{"compound": "reaction Ti(CH3NCH2)(N(CH3)2)Cl2* → Ti(N(CH3)2)Cl2* + CH3NCH2* on Si/Ti-terminated Ti5Si3(0001)", "method": "RPBE//rev-vdW-DF2", "remark": "this method puts whole depositions too far uphill; the program warned about an electronic state", "reaction energy with each species adsorbed separately [eV]": -0.96}
{"compound": "GaN", "space_group": "P63mc", "system": "interstitial Be at the threading mixed (a+c) dislocation, Burgers vector 1/3⟨11-23⟩, line along [0001], glide plane (1-100), lowest core structure found, one defect per 10.4 Å of line", "method": "HSE06 on r²SCAN geometries", "remark": "not checked against measurements", "lowest-formation-energy charge state in the dislocation core, E_F at midgap [e]": 2, "equilibrium charge state q in the bulk for E_F = E_VBM + E_g/2 [e]": 2, "(+2/0) transition level above the bulk valence band maximum for the defect at the dislocation core [eV]": 1.62}